| compound | system | theory | remark | ionization energy from the bulk VBM at the surface with the higher vacuum level [eV] | bulk-based ionization potential (IP) of the surface with lower E_vac [eV] |
|---|---|---|---|---|---|
| a free-standing (110) film of 6 cation layers cut from tetragonal (P42/nmc) Hf0.5Zr0.5O2 | indexed on a 3.6 × 3.6 × 5.2 Å cell, Hf and Zr in alternate planes, with 3 H2O taken up on each face per 26 Å² cell | one-shot HSE06 on r2SCAN+rVV10 orbitals and geometries | this method missed its lab check; some molecules are loosely bound and turn easily; sensitive to the arrangement of H; the k-mesh can miss a band edge | 7.07 | 6.76 |